DFT results

At the DFT (r2SCAN) level, Hf2Ga on diamond(001) shows an interface energy of 2.09 J/m². According to DFT (r2SCAN), the Ga₂AsSb(001)–CuAl₂ interface has an interface energy of 0.71 J/m².